DFT results

HSE predicts that the (0 0 1) facet of lanthanum diarsenide (LaAs2) [P2_1/c] (10.2 Å thin film) has a computed Eg of 0.73 eV.

r²SCAN gives a (101) film of Pd2AgCu3 (thickness ≈ 8 Å, indexed as {310} in the underlying cubic cell, Li substituted for the outermost Cu) a computed Eg of 0.00 eV.

r2SCAN+D3(BJ) predicts that the AuAg3(0 1 0) surface [C2/m] (8.6 Å thin film) has a computed Eg of 0.00 eV.

r²SCAN gives ordered Ba2Si0.5Ge0.5 [R-3m] a computed Eg of 0.17 eV.

HSE gives the (001) surface of KAlS2 [C2/c] (5.1 Å film) (remark: doubtful: the cells may differ in a second way, such as a distortion that only some of them made, so their differences needn't come from the stated change) a computed Eg of 3.83 eV.

HSE predicts that ZrNb2Pt [Ama2] has a computed Eg of 0.00 eV.

HISS gives La2YRhPd2Sn3 [Amm2] a computed Eg of 0.00 eV.

HISS predicts that Pd2Te2SeS [P3m1] has a computed Eg of 0.00 eV.

HSE gives the SrIrBN(1 0 0) surface [P4/nmm] (5.6 Å thin film) a computed Eg of 0.00 eV.

r²SCAN predicts that ScPtAgZn [F-43m] has a computed Eg of 0.00 eV.

SOGGA predicts that InGeTe3 [P21/m] has a computed Eg of 0.00 eV.

PBEsol+SOC gives Ga2Al [P4/mmm] a computed Eg of 0.00 eV.

HSE12s predicts that the (11-20) surface of Cd3Zn2S2Te3 [R3m] (6.4 Å film) has a computed Eg of 2.50 eV.

HISS gives the YAgS2(0 0 1) surface [P-42_1m] (12.2 Å thin film) a computed Eg of 3.14 eV.

HISS gives the Ti3FeRh2(1 0 1) surface [P4/mmm] (8.4 Å thin film) a computed Eg of 0.00 eV.

r²SCAN gives the Sc5Ni4Zn(1 1 0) surface [P4/mmm] (8.9 Å thin film) a computed Eg of 0.00 eV.

r2SCAN+D3(BJ) predicts that the ordered In0.2Al0.8P0.4As0.6(0 1 0) surface [Cm] (8.0 Å thin film) has a computed Eg of 1.63 eV.

AM05 gives the (100) surface of β-ZrSi [Cmcm] (11.2 Å film) a computed Eg of 0.00 eV. Experimentally, bulk ZrSi (B27, Pnma) has a band gap of 0 eV (metallic, no gap).

HSE predicts that the (11-20) surface of FrZnBi [P-6m2] (11.7 Å film) has a computed Eg of 0.90 eV.

HSE gives a (100) film of Co3Pt4Ni2 (approximately 8 Å thick, indexed in the ordered unit cell, with Cu on the outermost Pt sites) a computed Eg of 0.00 eV.

HSE predicts that the WCr3(1 1 0) surface [Fm-3m] (4.1 Å thin film) has a computed Eg of 0.00 eV.

GGA-PBEsol predicts that ordered Sr0.25Ca0.75ZrO3 [P-42m] has a computed Eg of 3.75 eV.

HSE predicts that ordered Cs0.5Rb0.5HBrCl [C2] has a computed Eg of 5.49 eV.

GGA-PBEsol gives the TiTaWRu(1 1 0) surface [P4mm] (8.9 Å thin film) a computed Eg of 0.00 eV.